Computed values

InAgAu3 (P3m1, no. 156) by PBE+D3(BJ) → near-Fermi-level density of states (DOS, window half-width ≈ 0.2 eV) 0.332 states/eV per atom
TlSbO2 (P4mm, no. 99), Ge at the Sb position (GeSb), under -2.25% of biaxial strain in the (001) plane (on the ordered crystal's own axes), 1 in 8 by LDA (remark: doubtful) → cell spin magnetic moment 0.072 Bohr magnetons, largest local spin magnetic moment μ_spin 0.010 Bohr magnetons
Pt2LaGeSi (Pmm2, no. 25), (0 1 0) facet, 6.5 Å film by PBEsol → work function 4.1 eV
NiCo2Ti3Si3 (Amm2, no. 38) by PBEsol → a 3.668 angstrom, unit-cell parameter b 10.32 angstrom, lattice parameter c 6.004 angstrom
CdNiCoGe (P4mm, no. 99) by PBEsol → θD from elastic constants 348.1 K
KMnS2 (C2/c), (001) surface, 9.7 Å film by PBE (remark: doubtful) → largest local spin magnetic moment μ_spin 3.119 Bohr magnetons
ditantalum pentoxide (Ta2O5) (Cmmm, no. 65), W at the Ta position (WTa), 25% W by PBEsol → a 3.837 angstrom, unit-cell parameter b 12.95 angstrom, lattice parameter c 3.846 angstrom, average bond length at the dopant site (6 nearest neighbors) 1.963 angstrom, per-atom volume change ΔV/V0 -1.093 %
PtNiGeSi (P21/m), (010) surface, 7.2 Å film by PW91 → work function 4.8 eV
HfSnO4 (I41/a) by PBE (remark: doubtful: the cell and its end members may not have kept one structure) → mixing enthalpy with respect to P42/nmc HfO2 and P42/nmc SnO2 -23.68 meV atom⁻¹
In2SeS (P-3m1) by MACE-MPA-0+D3(BJ) (machine-learned potential) → minimum optical phonon frequency ω_min at the Γ point (imaginary modes negative) 20.49 cm-1
SnKCsCl6 (F-43m, no. 216) by PBE → ΔEf -1.5 eV/atom
MoTiN2 (P-6m2, no. 187), (11-20) facet, 5.2 Å film by RPBE → work function 2.8 eV
CoFe4 (C2/c, no. 15), (0 0 1) facet, 4.4 Å film by PBEsol (remark: doubtful) → surface energy σ 4.0 J/m2
CuCo (P2/m, no. 10) by PBE (remark: doubtful: it includes the strain energy of another functional's geometry) → ΔEf 0.2 eV/atom
ordered Hf0.5Zr0.5N (P-6m2, no. 187), (11-20) facet, 7.9 Å film by r2SCAN (remark: doubtful: it includes the strain energy of another functional's geometry) → surface energy σ 2.6 J/m2
SrAu2O4 (I41/a), neutral Au interstitial, 28-atom cell, from the pure elements by PBEsol → formation energy E_f 4.9 eV
TiGeSi (C2/c, no. 15), (0 0 1) facet, 10.9 Å film by PET-MAD-S 1.6 (machine-learned potential) → surface energy σ 1.7 J/m2
GaMnNi2 (I4/mmm, no. 139), (1 0 0) facet, 5.6 Å film by PBE (remark: doubtful: it includes the strain energy of another functional's geometry) → surface energy σ 1.7 J/m2
aluminum(III) oxide (Al2O3) (R3m, no. 160), (11-20) facet, 10.6 Å film by r2SCAN → ionization potential 7.0 eV
fcc cobalt metal, (1 1 1) facet, 18.3 Å film by PBEsol → work function 5.1 eV; vs experiment: Co (fcc, Fm-3m): work function = 5 eV
1T-hafnium(IV) selenide (P-3m1, no. 164), Nb at the Hf position (NbHf), 1 in 9 by PBE+D3(BJ) → calculated energy separation between the highest filled and lowest empty states 0.000 eV
zircon-type bismuth vanadium tetraoxide, (1 1 0) facet, 7.8 Å film by PBE+U → ionization potential 7.4 eV
MnCo2Pd (P4mm), (110) surface, 3.9 Å film by PBE → near-Fermi-level density of states (DOS, window half-width ≈ 0.2 eV) 1.169 states/eV per atom, spin polarisation of the electronic states near the Fermi level -65.85 %, largest local spin magnetic moment μ_spin 3.825 Bohr magnetons
hcp nickel (P6_3/mmc, no. 194), (10-10) facet, 6.5 Å film by SevenNet-l3i5 (machine-learned potential) → surface energy σ 2.1 J/m2; vs experiment: Ni (Fm-3m): mean surface energy = 1.73 J/m²
ordered W0.5Mo0.5Se2 (P-6m2, no. 187), neutral Mo-on-Se antisite (MoSe) (next to 3 W), 24-atom cell, from the pure elements by rVV10 → formation energy E_f 4.7 eV
InSe (Pnnm), (010) surface, 11.1 Å film by r2SCAN (remark: doubtful: it includes the strain energy of another functional's geometry) → surface energy σ 0.7 J/m2
CoNiGeSi (Pmn21), (010) surface, 5.3 Å film by PW91 → near-Fermi-level density of states (DOS, window half-width ≈ 0.2 eV) 1.031 states/eV per atom
NiTiSi2 (Pmn2_1, no. 31), (1 0 0) facet, 3.8 Å film by PBE → work function 4.5 eV
ordered Sn0.5Ge0.5Se (P2_1/m, no. 11), isolated sheet, 1 layer by PBE0@PBE → electron affinity (EA) 3.5 eV
Zn2AsBr (R3m) by PET-OMAD-S+D3(BJ) (machine-learned potential) → bulk elastic modulus 40 GPa
bcc elemental chromium, (1 1 1) facet, 4.1 Å film by PBEsol → surface energy σ 3.7 J/m2; vs experiment: Cr (Im-3m): mean surface energy = 2.3 J/m² (solid at melting point)
tetragonal titanium(II) hydride, (1 0 1) facet, 7.6 Å film by LDA (remark: doubtful: it includes the strain energy of another functional's geometry) → surface energy σ 1.7 J/m2